Computed values

crystal	system	theory	remark	result
amorphous HfO2 surface with an OH density of 6.7 nm⁻²	reaction [C6H6N]* + HfI4 → I* + [C6H6N]HfI3 at a full inhibitor layer of aniline (bound by aniline + OH* → C6H6N* + H2O; 4.2 per nm²), 1.19 nm² cell, gas at 10 Pa	transition-state theory on r2SCAN+rVV10	not checked against measurements; one patch of a glass that a learned potential made; with estimated vibrations	Arrhenius-form activation energy for release of the gaseous product from the surface at 250 °C 0.81 eV; log10 of the frequency factor for desorption of the gaseous product in s⁻¹ at 250 °C 19.7; log10(k_des/s⁻¹) of the gaseous product at 250 °C 11.9
hydroxylated m-ZrO2(-111) with 4.5 bridging OH/nm²	reaction O-H* + Hf(MeCp)2Me(OMe) → O-Hf(MeCp)2Me* + MeOH (Hf(MeCp)2Me(OMe) = methoxo(methyl)bis(methylcyclopentadienyl)hafnium), 1.33 nm² cell, gas at 10 Pa	transition-state theory on rev-vdW-DF2//r2SCAN+rVV10	not checked against measurements	Arrhenius-form activation energy for release of the gaseous product from the surface at 250 °C 0.57 eV; log10(k_des/s⁻¹) of the gaseous product at 250 °C 11.7
amorphous Al2O3 surface with an OH density of 7.2 nm⁻²	reaction Mo(CO)6 → Mo(CO)5* + CO at a full inhibitor layer of butylamine (bound by BuNH2 + OH* → C4H10N* + H2O; 3.6 per nm²), less one molecule per cell,, 1.11 nm² cell, gas at 10 Pa	transition-state theory on ωB97M-V//r2SCAN+rVV10	not checked against measurements; one patch of a glass that a learned potential made; the separated products may be too high; the slab has a lower form; with estimated vibrations	Arrhenius-form activation energy for release of the gaseous product from the surface at 250 °C 0.31 eV; log10(k_des/s⁻¹) of the gaseous product at 250 °C 12.7
clean Cu(111)	reaction [C4H9O3P]H* + Hf(OtBu)4 → [C4H9O3P]Hf(OtBu)3* + tBuOH (Hf(OtBu)4 = tetrakis(tert-butoxo)hafnium) at a full inhibitor layer of butylphosphonic acid (bound by BuPO3H2 → PC4H10O3* + ½ H2; 5.4 per nm²), less one molecule per cell,, 1.48 nm² cell, gas at 10 Pa	transition-state theory on r2SCAN+rVV10	not checked against measurements; a chelated product may be lower; a product has no bond to the surface, and might desorb; the reference layer relaxed to a lower form; the separated products may be too high; with estimated vibrations	Arrhenius-form activation energy for release of the gaseous product from the surface at 250 °C 0.59 eV; log10 of the frequency factor for desorption of the gaseous product in s⁻¹ at 250 °C 13.5; log10(k_des/s⁻¹) of the gaseous product at 250 °C 7.8
alpha-cristobalite SiO2(101) with 4.9 surface hydroxyls per nm² present as single silanols	reaction OH* + aniline → NHPh* + H2O, 1.63 nm² cell, gas at 10 Pa	transition-state theory on ωB97M-V//r2SCAN+rVV10	not checked against measurements	Arrhenius-form activation energy for release of the gaseous product from the surface at 250 °C 0.44 eV; log10(k_des/s⁻¹) of the gaseous product at 250 °C 11.9
amorphous TiO2 with 4.1 OH per nm²	reaction O-H* + Hf(MeCp)2Me2 → O-Hf(MeCp)2Me* + CH4 (Hf(MeCp)2Me2 = dimethylbis(methylcyclopentadienyl)hafnium), 1.46 nm² cell, gas at 10 Pa	transition-state theory on r2SCAN+rVV10	not checked against measurements; one patch of a glass that a learned potential made	Arrhenius-form activation energy for release of the gaseous product from the surface at 250 °C 0.18 eV; log10 of the frequency factor for desorption of the gaseous product in s⁻¹ at 250 °C 12.9; log10(k_des/s⁻¹) of the gaseous product at 250 °C 11.2
pristine TiN(100)	reaction [C2H3O2]* + Mo(C6H6)2 → [C2H3O2]Mo(C6H6)* + C6H6 at a full inhibitor layer of acetic acid (bound by AcOH → C2H3O2* + ½ H2; 5.6 per nm²), 1.78 nm² cell, gas at 10 Pa	transition-state theory on rev-vdW-DF2//r2SCAN+rVV10	not checked against measurements; with estimated vibrations	Arrhenius-form activation energy for release of the gaseous product from the surface at 250 °C 0.42 eV; log10(k_des/s⁻¹) of the gaseous product at 250 °C 11.8
a-Si3N4 with an areal density of 4.3 per nm² for NH2 and 4.3 per nm² for NH	reaction N-H* + Ru(EtCp)(dmpd) → N-Ru(EtCp)* + Hdmpd (Ru(EtCp)(dmpd) = (2,4-dimethylpentadienyl)(ethylcyclopentadienyl)ruthenium) at a full inhibitor layer of acetic acid (bound by AcOH + NH2* → C2H3O2* + NH3; 4.3 per nm²), 1.16 nm² cell, gas at 10 Pa	transition-state theory on rev-vdW-DF2//r2SCAN+rVV10	not checked against measurements; its edge-sharing tetrahedra may be unusually reactive; one patch of a glass that a learned potential made; the slab has a lower form; with estimated vibrations	Arrhenius-form activation energy for release of the gaseous product from the surface at 250 °C 0.81 eV; log10(k_des/s⁻¹) of the gaseous product at 250 °C 12.2
(0001) surface of wurtzite CoO bearing 5.7 bridging OH groups per square nanometre, representing cobalt native oxide	reaction O-H* + HfCp(OMe)3 → O-Hf(C5H5)(OMe)2* + MeOH (HfCp(OMe)3 = (cyclopentadienyl)trimethoxohafnium), 1.40 nm² cell, gas at 10 Pa	transition-state theory on rev-vdW-DF2//r2SCAN+rVV10	not checked against measurements; this method nearly closes the oxide's gap	Arrhenius-form activation energy for release of the gaseous product from the surface at 250 °C 0.58 eV; log10(k_des/s⁻¹) of the gaseous product at 250 °C 11.4
amorphous Ta2O5 surface with an OH density of 4.7 nm⁻²	reaction O-H* + Hf(MeCp)2Me(OMe) → O-Hf(MeCp)2(OMe)* + CH4 (Hf(MeCp)2Me(OMe) = methoxo(methyl)bis(methylcyclopentadienyl)hafnium), 1.27 nm² cell, gas at 10 Pa	transition-state theory on optB88-vdW//r2SCAN+rVV10	not checked against measurements; one patch of a glass that a learned potential made; the slab has a lower form	Arrhenius-form activation energy for release of the gaseous product from the surface at 250 °C 0.16 eV; log10(k_des/s⁻¹) of the gaseous product at 250 °C 11.7
hydroxylated rutile SnO2(110), with 4.7 terminal OH and 4.7 bridging OH per nm²	reaction O-H* + SiMe3(NMe2) → O-SiMe3* + HNMe2 (SiMe3(NMe2) = (dimethylamino)trimethylsilane), 1.29 nm² cell, gas at 10 Pa	transition-state theory on r2SCAN+rVV10	not checked against measurements; a lower, reacted state exists; sensitive to the slab's thickness	Arrhenius-form activation energy for release of the gaseous product from the surface at 250 °C 0.40 eV; log10 of the frequency factor for desorption of the gaseous product in s⁻¹ at 250 °C 16.0; log10(k_des/s⁻¹) of the gaseous product at 250 °C 12.1
clean Mo(110)	reaction [O]* + Mo(CO)6 → [O]Mo(CO)5* + CO at a full inhibitor layer of CF3COOH (bound by CF3COOH → C2OF3* + O* + ½ H2; 3.9 per nm²), less one molecule per cell,, 1.54 nm² cell, gas at 10 Pa	transition-state theory on optB88-vdW//r2SCAN+rVV10	not checked against measurements; with estimated vibrations	Arrhenius-form activation energy for release of the gaseous product from the surface at 250 °C 0.71 eV; log10(k_des/s⁻¹) of the gaseous product at 250 °C 12.1
amorphous WO3 with an OH density of 4.1 nm⁻², as a model of native W oxide	reaction O-H* + HfCp2Me2 → O-Hf(C5H5)2Me* + CH4 (HfCp2Me2 = bis(cyclopentadienyl)dimethylhafnium), 1.46 nm² cell, gas at 10 Pa	transition-state theory on optB88-vdW//r2SCAN+rVV10	not checked against measurements; one patch of a glass that a learned potential made	Arrhenius-form activation energy for release of the gaseous product from the surface at 250 °C 0.20 eV; log10(k_des/s⁻¹) of the gaseous product at 250 °C 10.8
amorphous MoO3, OH coverage 4.1 nm⁻² (native MoOx model)	reaction C4H9S* → C4H8 + SH* at a full inhibitor layer of butanethiol (bound by BuSH + OH* → C4H9S* + H2O; 4.1 per nm²), 1.46 nm² cell	transition-state theory on optB88-vdW//r2SCAN+rVV10	r2SCAN+rVV10 missed its lab check on layers' densities and losses; may be too low, as electrons probably enter the slab's coarsely sampled conduction band; one patch of a glass that a learned potential made	Arrhenius-form activation energy for release of the gaseous product from the surface at 250 °C 0.74 eV; log10(k_des/s⁻¹) of the gaseous product at 250 °C 9.1
NH2/OH/NH-terminated amorphous Si2N2O (1.7, 3.4 and 3.4 groups/nm², respectively)	reaction O-H* + MoCl5 → O-MoCl4* + HCl at a full inhibitor layer of (dimethylamino)trimethylsilane (bound by SiMe3(NMe2) + H* → SiC3H9* + C2H7N; 2.5 per nm²), less one molecule per cell,, 1.18 nm² cell, gas at 10 Pa	transition-state theory on optB88-vdW//r2SCAN+rVV10	not checked against measurements; its edge-sharing tetrahedra may be unusually reactive; one patch of a glass that a learned potential made; the slab has a lower form; with estimated vibrations	Arrhenius-form activation energy for release of the gaseous product from the surface at 400 °C 0.35 eV; log10(k_des/s⁻¹) of the gaseous product at 400 °C 10.2
amorphous InGaZnO4 with 6.9 OH per nm²	reaction O-H* + HfCl4 → O-HfCl3* + HCl, 1.16 nm² cell, gas at 10 Pa	transition-state theory on rev-vdW-DF2//r2SCAN+rVV10	not checked against measurements; one patch of a glass that a learned potential made; the slab has a lower form	Arrhenius-form activation energy for release of the gaseous product from the surface at 250 °C 0.36 eV; log10(k_des/s⁻¹) of the gaseous product at 250 °C 11.8
θ-TaN(0001), with a full layer of NH in the places of the next N	reaction N-H* + HfCl4 → N-HfCl3* + HCl, 0.89 nm² cell, gas at 10 Pa	transition-state theory on r2SCAN+rVV10	not checked against measurements; its electronic state is in doubt	Arrhenius-form activation energy for release of the gaseous product from the surface at 250 °C 0.38 eV; log10 of the frequency factor for desorption of the gaseous product in s⁻¹ at 250 °C 14.3; log10(k_des/s⁻¹) of the gaseous product at 250 °C 10.7
clean W(110)	reaction [C2H6N]* + HfI4 → I* + [C2H6N]HfI3 at a full inhibitor layer of bis(dimethylamino)dimethylsilane (bound by SiMe2(NMe2)2 → SiC4H12N* + C2H6N*; 1.3 per nm²), 1.48 nm² cell, gas at 10 Pa	transition-state theory on optB88-vdW//r2SCAN+rVV10	not checked against measurements; with estimated vibrations	Arrhenius-form activation energy for release of the gaseous product from the surface at 250 °C 0.84 eV; log10(k_des/s⁻¹) of the gaseous product at 250 °C 11.1